[GGA-PBEsol] tetragonal Al2BiLaO6 (space group P42/mcm, No. 132): E − E(I-42m ordering) = 2.732 meV per atom, directional harmonic mean hole mass ⟨1/m_h*⟩⁻¹ = 1.035 m_e